Calculations on InGaZnO4 (R3m) with Pb on 6.25% of the Ga sites (7.7×10²⁰ cm⁻³) (crystal with Ga and Zn in separate layers, periodic array of neutral dopants, at the undoped r2SCAN lattice, no spin-orbit coupling) with TASK on r2SCAN geometries (remark: not checked against measurements) yield a net magnetisation per impurity atom of 1 Bohr magnetons, a μ(Pb) of 0.31 Bohr magnetons and a local magnetic moment on the neighbors of Pb of 0.58 Bohr magnetons.

Calculations on As on N's site next to B on Ga's site in wurtzite GaN (space group P63mc) (charge +4, C1 symmetry, local vibrational mode: the 2nd highest of 5 found about its light atoms) with DFT (r2SCAN) (remark: further local modes may be missing) yield a kinetic energy distribution (KED) fraction for the B atom in the defect of 0.65, a modal KE fraction (N neighbour, 1.47 Å from defect B) of 0.21, a modal KE fraction (N neighbour, 1.44 Å from defect B) of 0.10 and a vibration angle of the defect's B atom with respect to the c-axis of 39 °.

Calculations on a surface Mo atom (bonded to 10 Mo, and to S of the adsorbate; level with the adsorbate-free surface's top heavy atom; one of 4 alike) beside adsorbed atomic S on clean Mo(110) (surface coverage 0.89 nm⁻²) with r2SCAN ΔSCF on r2SCAN+rVV10 geometries yield a Mo 3d5/2 binding energy (referenced to the Fermi level, calibrated to one measured line) of 227.82 eV, a ΔBE(Mo 3d5/2) vs. the substrate peak of -0.08 eV, a Mo 3d5/2 core-level shift excluding final-state screening, relative to the same line of the substrate of 0.03 eV and a final-state contribution to the Mo 3d5/2 core-level shift relative to the substrate peak of -0.11 eV.

With LC-ωPBE-D3(BJ)/SMD//B3LYP-D4, we obtain for the aqueous oxidation of the In-P bond of In(OH)2(H2O)-PH2 (a cluster model of InP) by H2O2 (3 further explicit waters, etchant at 1 mol/L, multistep oxidation) (remark: this method missed its lab check; includes the metal's uptake of water; the metal may hold too few waters) a Gibbs energy at 25 °C of the second transition state, where the indium–oxygen bond forms, referenced to infinitely separated reactants of -317.3 kJ/mol, a Gibbs energy of the second intermediate relative to the separated reactants (with the bond whole and a new group other than water on the metal after the oxidant has split, 25 °C) of -337.1 kJ/mol and a G_rel of TS3 (forming In···O bond, 2 H transfers, zero at separated reactants, 25 °C) of -299.8 kJ/mol.

Calculations on the reaction O-H* + ZrCl4 → O-ZrCl3* + HCl (first ligand exchange) on hydroxylated monoclinic HfO₂(-111) with 2.3×10¹⁴ cm⁻² terminal and 2.3×10¹⁴ cm⁻² bridging OH groups (surface cell area 1.31 nm²) with RPBE//r2SCAN+rVV10 (remark: r2SCAN+rVV10 missed its lab check on barriers; a lower path may exist; other bonds change too) yield a transition-state energy relative to the adsorbed state of 0.80 eV and an energetic span of the reaction path, desorption included (largest rise from any state to a later one) of 0.80 eV.

With DFT (r2SCAN), we obtain for an O atom (bonded to 3 In and 1 Zn; 3.55 Å from the defect) at an O vacancy (charge +2; the missing O was bonded to 4 In; nearest metals In at 2.2 Å, In at 2.4 Å, In at 2.5 Å, In at 2.8 Å and Zn at 3.3 Å) in amorphous InGaZnO_x (In/Ga/Zn molar ratio 3/1/1) (remark: not checked against measurements; a learned potential made the glass; includes a lasting rearrangement of the glass; without the cell's charged background, about 0.2 eV higher per unit of positive charge; with the core hole its sign may differ) an O 1s binding energy shift without final-state effects, relative to the O average in the defect-free film of 0.14 eV and an O 1s binding energy shift in the initial-state approximation, relative to the same atom without the defect of 0.06 eV.

Calculations on a C atom (in C2H3O2; bonded to 3 H and C) of reacted acetic acid (split into C2H3O2 (on Zn) and H (on F)) on fluorinated wurtzite ZnO(0001), with 5.6 bridging F per nm² (coverage 0.92 per nm²) with r2SCAN on r2SCAN+rVV10 geometries (remark: the slab has an unscreened polarization field; other products may be lower) yield a Bader atomic charge q(C) in the electronic ground state of -0.02 e, a net Bader charge of the core-ionized carbon atom, core-hole charge included of -1.11 e and a core-hole-induced increase in the adsorbate's Bader electron count (overestimates CT) of 0.16.

With LAK on r2SCAN geometries, we obtain for a Zn atom (bonded to 4 O at 1.98 to 2.08 Å) in amorphous In-Zn oxide (In:Zn = 1:1) (defect-free, quenched sample 5) (remark: such values missed their lab check; a learned potential made the glass; the sign means little, as η is near 1) a QCC C_Q for Zn-67 of 16.1 MHz.

With rev-vdW-DF2, we obtain for the reaction Zr(C2H5)CpCl2* → Zr(C2H4)CpCl2* + H* on Al-terminated D023-ZrAl3(110) (remark: the barrier may be too low, as DFT didn't follow the whole path; the barrier may be far too high, as the path may not begin at the reactant's lowest pose) a breaking C-H bond distance at the TS of 2.21 Å, an imaginary frequency of the transition state (magnitude, rigid slab) of 363 cm-1, a total net Bader charge of the adsorbed species in the TS geometry of -1.18 e and an E_ZPE(TS) − E_ZPE(IS) of -0.15 eV.

With LAK on r2SCAN geometries, we obtain for an O atom (neighbours Ga at 1.84 Å (which has 4 O), Ga at 1.93 Å (5 O), Zn at 2.02 Å (4 O); 2.47 Å from the defect) at an O vacancy with one H 2.4 Å away (charge -1; as H on metal; the missing O was bonded to 1 Ga and 2 Zn; the metals nearest to the vacant site are Ga at 1.4 Å, Zn at 1.6 Å, Zn at 1.7 Å, Ga at 3.3 Å and Ga at 3.4 Å) in amorphous gallium zinc oxide with an atomic Ga:Zn ratio of 1:1 (remark: such values missed their lab check; a learned potential made the glass; metals trap two of the electrons) an oxygen-17 quadrupolar coupling C_Q of -4.52 MHz and an EFG tensor asymmetry of 0.63.

With r2SCAN+rVV10, we obtain for the reaction Si-N + H2S → Si-SH + H-N of one molecule with one Si-N bond in amorphous Si2N2O (at one 1.72 Å bond picked for a low transition state, with the attacked Si bonded to 1 O and 3 N, and the leaving N to 3 Si at angles of 87° and 122° to the bond) (remark: a learned potential made the glass; the attacked bond doesn't fully break) a calculated transition-state band gap at Γ of 3.14 eV and a calculated supercell band gap at Γ in the product state of 3.25 eV.

With r2SCAN+rVV10, we obtain for the band of the Si-O stretch of O bonded to Hf and Si (mixed with the Hf-O stretch of O bonded to Hf and Si; one mode per cell) at the reacting site before the step Hf-O-H* + Zr(NMe2)4 → Hf-O-Zr(NMe2)3* + HNMe2 (earlier: HfCl4 binds at O-H and loses Cl as HCl, then H2O replaces the grafted group's Cl with OH, releasing HCl (three times)) on SiO₂(101) (α-cristobalite, 4.9 single silanols/nm²) (1.6 nm² supercell) (remark: not checked against measurements) a surface-normal component of the infrared intensity per cell of 370 km/mol.

With r2SCAN+rVV10//rev-vdW-DF2, we obtain for the reaction Hf(cyclo[C(CH2)CHCHCHCH])* → Hf* + cyclo[C(CH2)CHCHCHCH]* on Hf/N-terminated HfN(100) (remark: this method puts whole depositions too far uphill) a surface reaction energy ΔE, each adsorbate in its own cell of 1.00 eV.

With optB88-vdW//rev-vdW-DF2, we obtain for the reaction Ni(CH2CHCH2)(Cp)* + H* → Ni(Cp)* + CH3CHCH2* on Ni(111) (remark: the same calculation in rev-vdW-DF2 missed its lab check; the program warned about an electronic state; the path may rise further; only an estimate, as no saddle converged) an activation barrier from reactants adsorbed at infinite separation of 0.86 eV.

With r2SCAN+rVV10, we obtain for the band of the antisymmetric N-C stretch of CH2 bonded to C and N (mixed with the rock of CH3 bonded to C; rock of CH2 bonded to C and N; 6 modes per cell) at the reacting site after the step Si-H* + Hf(NEt2)4 → Si-Hf(NEt2)3* + HNEt2 on H/Si(100)-(2×1) at 1 ML coverage (one H on each dimerized Si) (1.2 nm² supercell) (remark: the product may have lower forms) an ω_harm (lowest mode of the band) of 1125 cm-1, a maximum harmonic wavenumber among the band's modes of 1223 cm-1, a harmonic frequency ω seen with the IR field perpendicular to the surface plane of 1205 cm-1 and a harmonic frequency ω as probed by a surface-parallel IR field of 1178 cm-1.

Calculations on an O atom (bonded to 2 In and 1 Ga at 1.83 to 2.17 Å) in amorphous In-Ga oxide (In:Ga = 1:1) (defect-free, quenched sample 6) with r2SCAN with semicore states (remark: such values missed their lab check; a learned potential made the glass) yield an oxygen-17 quadrupolar coupling C_Q of 5.13 MHz.

Calculations on TiSi₂ (space group Cmcm) (C49 structure, axes a < c < b, uniaxial tension along [100], other stresses relaxed) with DFT (r2SCAN) yield a minimum eigenvalue of the acoustic tensor at 10% tensile strain of 51.0 GPa and a minimum eigenvalue of the acoustic tensor at 12.5% tensile strain of 13.9 GPa.

With HSE06 ΔSCF, we obtain for an N atom (bonded to 4 Ga at 1.92 to 1.97 Å; 3.2 Å from the defect's centre; 6.0 Å into the GaN from the interface at the N face (000-1) of GaN) at an N vacancy (charge +1; 6.0 Å into the GaN from the interface at the N face (000-1) of GaN) in a stack of Si3N4 on the polar faces of GaN (remark: atoms' shifts narrowly missed their lab check; one small model of the interface) a N 1s core-level shift relative to the mean binding energy inside defect-free GaN of 0.44 eV.

Calculations on interstitial hydrogen in amorphous indium tin oxide (In:Sn = 5:1) with DD-PBE0 (remark: a learned potential made the glass; not checked against measurements; in r2SCAN it would probably ionise first at most sites; a larger cell would probably lower r2SCAN's barrier at some sites) yield a site-to-site standard deviation of the lowest H hopping barrier, metal-to-metal hops, q = -1 of 0.47 eV.

With r2SCAN+rVV10, we obtain for C₂H₆ adsorbed on the clean Cu(100) surface (non-dissociative adsorption, θ = 0.99 nm⁻²) (remark: this method missed its lab check) a binding energy to the surface (negative if bound) of -0.31 eV.

Calculations on the reaction NH3(g) + H* → NH2* + H2(g) (exchange with a surface group; the two bonds swap partners) at a surface Si atom on H-covered 4H-SiC(11-20) (1.07 nm² cell) with HSE06-D3(BJ)//r2SCAN+rVV10 (remark: not checked against measurements) yield an E(pre-reaction complex) − E(surface) − E(gas-phase reactant) of -0.19 eV, a final-state energy with the by-product desorbed, referenced to the isolated reactants of -0.34 eV, an energy change on going from infinitely separated reactants to surface-bound products, before any desorb of -0.40 eV and a desorption energy of the gas-phase product of 0.06 eV.

Calculations on a regular Ge-Ge bond with an added N atom near the GeO₂/Ge(001) interface (depth in Ge = 1.1 Å, relative to interface 1) with HISS (remark: one site in one model; the defect moves or rebonds away from this site; includes a wider rearrangement of the stack; not checked against measurements) yield a ΔE_rxn for passivation (ref. molecular N₂, EF at Ge midgap, neg. = exothermic) of 1.59 eV and a NH₃ passivation energy E_pass with 3/2 H₂ evolved (EF = Ev + Eg/2 of Ge, exothermic if negative) of 2.82 eV.

With DLPNO-CCSD(T)/CBS//B3LYP-D4 plus ωB97M-V/SMD solvation, we obtain for the hydrolytic cleavage of the Si–O bond in aqueous Si(OH)₃-OH (+2 explicit H2O, pure H2O, associative) (remark: this method missed its lab check; the change with temperature is unreliable) a log10 of the Eyring rate constant per bond (s⁻¹) in pure water at 80 °C of -4.6 and a log10 of the Eyring rate constant per bond (s⁻¹) in pure water at 160 °C of -3.3.

With ωB97X-D3(BJ), we obtain for the reactant complex of the gas-phase ligand exchange Cu(iPr-amd) + BCl3 → CuCl + BCl2N(C(CH3)(NCH(CH3)2))(CH(CH3)2) (singlet; iPr-amd: N,N'-diisopropylacetamidinate) a copper–nitrogen distance for the bond that the reaction cleaves of 1.94 Å, a Cu-N Mayer bond order (bond broken by the reaction) of 1.16, a boron–chlorine distance for the bond that the reaction cleaves of 1.84 Å, a B-Cl Mayer bond order (bond broken by the reaction) of 0.97, a distance between the Cu and Cl atoms that become bonded in the reaction of 2.20 Å and a Cu-Cl Mayer bond order (bond formed by the reaction) of 0.50.